Calculated properties

Task: estimate the DFT-HSE06 result for SnBa₁₁SiAs₈ (Iba2).
Answer: computed band-gap energy 0.90 eV